First-principles data

When CsPuBr5 (P-1) is calculated with r2SCAN+rVV10, the atomic volume is 36.0 Å^3/atom.
We ran r2SCAN meta-GGA on K3AuSn4 (Pmmn) and found that its calculated lowest direct bandgap including spin-orbit interaction is 0.72 eV.